Simulation summary

We ran DFT (LDA) on Nb$_{2}$V (space group No. 139) and found that its volume per atom is 16 Å³ per atom.